First-principles data

TiNb3S8 (space group P-3m1), -3% biaxial strain in the (0001) plane by r2SCAN+D3(BJ) => density of states within about 0.4 eV of the Fermi level 0.422 states/eV per atom, energy relative to the unstrained cell 24.54 meV/atom, mean in-plane stress, positive in tension -7.006 GPa
MgMnSe₂ (space group P4̄m2), biaxially strained by -1% in the (001) plane by DFT (PBEsol) => lattice constant a 4.124 Å, lattice constant c 5.915 Å, density 3.916 g/cm³, mean distance to the nearest neighbour 2.524 Å, shortest distance from Mn to its first shell of neighbours 2.510 Å, longest distance from Mn to its first shell of neighbours 2.510 Å